Simulation summary

According to DFT-r2SCAN, (Y, Sc)-codoped Pbcn HfO$_{2}$ with 3.12% Y and 3.12% Sc on the cation sublattice and 1.56% compensating vacancies on the O sublattice (stress-free, one quasi-random Hf30YScO63 cell) (remark: not checked against measurements) has an energy relative to the polar Pca21 phase of 42.6 meV per formula unit.
At the r2SCAN+rVV10 level, Sc/Ta-codoped HfO$_{2}$ in the antipolar Pbca phase, 6.25 cation% Sc and 6.25 cation% Ta (stress-free, one quasi-random Hf28Sc2Ta2O64 cell) (remark: not checked against measurements) shows an energy relative to the polar Pca21 phase of -18.2 meV per formula unit.
According to DFT (LDA), Ca:ZrO$_{2}$ in the antipolar Pbca phase, 9.38 cation% Ca, with compensating V_O on 4.69% of O sites (stress-free, one quasi-random Zr29Ca3O61 cell) (remark: not checked against measurements; the polar phase is strongly distorted) has an energy relative to the polar Pca21 phase of -23.6 meV per formula unit.
According to HSE06 on r2SCAN+rVV10 geometries, antipolar orthorhombic (Pbca) HfO2 with Ga on 12.5% of the cation sites and Ta on 12.5% of the cation sites (stress-free, one quasi-random Hf24Ga4Ta4O64 cell) (remark: not checked against measurements) has an energy relative to the polar Pca21 phase of 23.5 meV per formula unit.
At the HSE06 on r2SCAN+rVV10 geometries level, monoclinic (P21/c) HfO2 with Se on 6.25% of the anion sites (stress-free, Hf32O60Se4 cell) (remark: not checked against measurements) shows an energy relative to the polar Pca21 phase of -78.0 meV per formula unit.
At the DFT-PBEsol level, antipolar Pbca HfO$_{2}$ co-doped with 3.12% La on the cation sublattice and 1.56% F on the anion sublattice (stress-free, one quasi-random Hf31LaO63F cell) (remark: not checked against measurements) shows an energy relative to the polar Pca21 phase of -15.8 meV per formula unit.
At the r2SCAN+rVV10 level, P21/c Hf$_{0.5}$Zr$_{0.5}$O$_{2}$ with 3.12% of the cations replaced by C (stress-free, one quasi-random Zr16Hf15CO64 cell) (remark: not checked against measurements) shows an energy relative to the polar Pca21 phase of -40.3 meV per formula unit.
At the DFT-PBEsol level, monoclinic P21/c ZrO$_{2}$ with 3.12% cation-site Zn doping and 1.56% of O sites vacant for charge compensation (stress-free, one quasi-random Zr31ZnO63 cell) (remark: not checked against measurements) shows an energy relative to the polar Pca21 phase of -51.9 meV per formula unit.
At the DFT (LDA) level, monoclinic (P21/c) Hf0.5Zr0.5O2 with Al on 12.5% of the cation sites and Nb on 12.5% of the cation sites (stress-free, one quasi-random Hf12Zr12Al4Nb4O64 cell) (remark: not checked against measurements) shows an energy relative to the polar Pca21 phase of -53.7 meV per formula unit.
At the DFT (LDA) level, monoclinic (P21/c) ZrO$_{2}$ with Sc on 3.12% of cation sites and F on 1.56% of anion sites (stress-free, one quasi-random Zr31ScO63F cell) (remark: not checked against measurements) shows an energy relative to the polar Pca21 phase of -38.3 meV per formula unit.
According to r2SCAN+rVV10, monoclinic (P21/c) Hf0.5Zr0.5O2 with Fe on 18.8% of the cation sites and compensating vacancies on 4.69% of the O sites (stress-free, one quasi-random Hf13Zr13Fe6O61 cell) (remark: not checked against measurements; an electronic state is unsure) has an energy relative to the polar Pca21 phase of -53.3 meV per formula unit.
According to DFT (LDA), antipolar orthorhombic (Pbca) ZrO2 with Ga on 3.12% of the cation sites and Nb on 3.12% of the cation sites (stress-free, one quasi-random Zr30GaNbO64 cell) (remark: not checked against measurements) has an energy relative to the polar Pca21 phase of -10.0 meV per formula unit.
According to r2SCAN+rVV10, antipolar orthorhombic (Pbca) HfO2 with Mg on 6.25% of the cation sites and compensating vacancies on 3.12% of the O sites (stress-free, one quasi-random Hf30Mg2O62 cell) (remark: not checked against measurements) has an energy relative to the polar Pca21 phase of -13.3 meV per formula unit.
At the r2SCAN+rVV10 level, non-polar orthorhombic (Pbcn) HfO2 with Y on 6.25% of the cation sites and Nb on 6.25% of the cation sites (stress-free, one quasi-random Hf28Y2Nb2O64 cell) (remark: not checked against measurements) shows an energy relative to the polar Pca21 phase of 63.1 meV per formula unit.
According to r2SCAN+rVV10, P42/nmc-phase Hf$_{0.5}$Zr$_{0.5}$O$_{2}$ whose cation sites are 12.5% Sc and whose O sites are 3.12% vacant, the vacancies compensating the dopant (stress-free, one quasi-random Hf14Zr14Sc4O62 cell) (remark: this method missed its lab check) has an energy relative to the polar Pca21 phase of 4.9 meV per formula unit.
At the r2SCAN+rVV10 level, antipolar orthorhombic (Pbca) HfO2 with Y on 6.25% of the cation sites, compensating vacancies on 1.56% of the O sites and uncompensated vacancies on 3.12% of the O sites (stress-free, one quasi-random Hf30Y2O61 cell) (remark: not checked against measurements; an electronic state is unsure) shows an energy relative to the polar Pca21 phase of -5.5 meV per formula unit.
According to DFT-r2SCAN, the non-polar orthorhombic Pbcn polymorph of HfO$_{2}$ with 3.12 cat.% Si and uncompensated vacancies on 3.12% of O sites (stress-free, one quasi-random Hf31SiO62 cell) (remark: not checked against measurements) has an energy relative to the polar Pca21 phase of 31.0 meV per formula unit.
At the DFT-PBEsol level, monoclinic P21/c ZrO$_{2}$ with 6.25% of the cation sites substituted by Mo and 3.12% left vacant for charge compensation (stress-free, one quasi-random Zr29Mo2O64 cell) (remark: not checked against measurements) shows an energy relative to the polar Pca21 phase of -50.8 meV per formula unit.
At the r2SCAN+rVV10 level, Nd:HfO$_{2}$ in the antipolar Pbca phase, 18.8 cation% Nd, with compensating V_O on 4.69% of O sites (stress-free, one quasi-random Hf26Nd6O61 cell) (remark: not checked against measurements; the polar phase is strongly distorted; the antipolar phase is strongly distorted) shows an energy relative to the polar Pca21 phase of 0.1 meV per formula unit.
According to DFT-r2SCAN, the tetragonal P42/nmc phase of HfO$_{2}$ with La (12.5% of cation sites) and Ce (6.25% of cation sites), charge-balanced by vacancies on 3.12% of the O sublattice (stress-free, one quasi-random Hf26La4Ce2O62 cell) (remark: the same calculation in r2SCAN+rVV10 missed its lab check; the polar phase is strongly distorted; the tetragonal cell is distorted, and is tetragonal only on average) has an energy relative to the polar Pca21 phase of -5.3 meV per formula unit.
At the HSE06 on r2SCAN+rVV10 geometries level, non-polar orthorhombic (Pbcn) HfO2 with Ga on 12.5% of the cation sites and Nb on 12.5% of the cation sites (stress-free, one quasi-random Hf24Ga4Nb4O64 cell) (remark: not checked against measurements) shows an energy relative to the polar Pca21 phase of -52.4 meV per formula unit.
According to HSE06 on r2SCAN+rVV10 geometries, defective monoclinic Hf$_{0.75}$Zr$_{0.25}$O$_{2}$ (P21/c) containing non-charge-compensated O vacancies, 3.12% of O sites (stress-free, one quasi-random Hf24Zr8O62 cell) (remark: not checked against measurements) has an energy relative to the polar Pca21 phase of -57.2 meV per formula unit.
According to DFT-PBEsol, antipolar orthorhombic (Pbca) HfO2 with Si on 6.25% of the cation sites, with the dopants filling adjacent cation planes in turn, normal to the polar phase's c axis (stress-free, Hf30Si2O64 cell) (remark: not checked against measurements) has an energy relative to the polar Pca21 phase of 14.6 meV per formula unit.
At the r2SCAN+rVV10 level, (Gd,Ta)-codoped Hf$_{0.5}$Zr$_{0.5}$O$_{2}$ in the non-polar Pbcn phase, with Gd on 6.25% and Ta on 6.25% of cation sites (stress-free, one quasi-random Hf14Zr14Gd2Ta2O64 cell) (remark: not checked against measurements) shows an energy relative to the polar Pca21 phase of 79.2 meV per formula unit.
At the HSE06 on r2SCAN+rVV10 geometries level, monoclinic (P21/c) HfO2 with Y on 3.12% of the cation sites and Nb on 3.12% of the cation sites (stress-free, one quasi-random Hf30YNbO64 cell) (remark: not checked against measurements) shows an energy relative to the polar Pca21 phase of -65.1 meV per formula unit.
At the HSE06 on r2SCAN+rVV10 geometries level, La/Ta co-doped tetragonal HfO$_{2}$ (P42/nmc) with 6.25% La and 6.25% Ta on the cation sites (stress-free, one quasi-random Hf28La2Ta2O64 cell) (remark: the same calculation in r2SCAN+rVV10 missed its lab check; the tetragonal cell is distorted, and is tetragonal only on average) shows an energy relative to the polar Pca21 phase of 38.3 meV per formula unit.
According to DFT-PBEsol, monoclinic P21/c HfO$_{2}$ with 3.12% Sn substitution on the cation sublattice and 1.56% uncompensated vacancies on the O sublattice (stress-free, one quasi-random Hf31SnO63 cell) (remark: not checked against measurements) has an energy relative to the polar Pca21 phase of -47.5 meV per formula unit.
At the DFT (LDA) level, t-HfO$_{2}$ (space group P42/nmc) with 6.25% Ce placed in adjacent cation planes in turn, the planes perpendicular to c of the polar phase (stress-free, Hf30Ce2O64 cell) (remark: the same calculation in r2SCAN+rVV10 missed its lab check) shows an energy relative to the polar Pca21 phase of 48.4 meV per formula unit.
At the DFT-PBEsol level, monoclinic ZrO$_{2}$ (P21/c) alloyed with Gd and Nb at 12.5% and 12.5% of the metal sites, respectively (stress-free, one quasi-random Zr24Gd4Nb4O64 cell) (remark: not checked against measurements) shows an energy relative to the polar Pca21 phase of -29.5 meV per formula unit.
At the r2SCAN+rVV10 level, monoclinic P21/c Hf$_{0.5}$Zr$_{0.5}$O$_{2}$ with 18.8% cation-site Ga doping and 4.69% of O sites vacant for charge compensation (stress-free, one quasi-random Hf13Zr13Ga6O61 cell) (remark: not checked against measurements) shows an energy relative to the polar Pca21 phase of -64.1 meV per formula unit.
At the DFT-PBEsol level, monoclinic (P21/c) ZrO$_{2}$ with Y on 12.5% of cation sites and F on 6.25% of anion sites (stress-free, one quasi-random Zr28Y4O60F4 cell) (remark: not checked against measurements) shows an energy relative to the polar Pca21 phase of -45.3 meV per formula unit.
According to DFT-PBEsol, non-polar orthorhombic (Pbcn) HfO$_{2}$ with Mo on 12.5% of the cation sites and charge-compensating vacancies on 6.25% of the cation sites (stress-free, one quasi-random Hf26Mo4O64 cell) (remark: not checked against measurements) has an energy relative to the polar Pca21 phase of 8.9 meV per formula unit.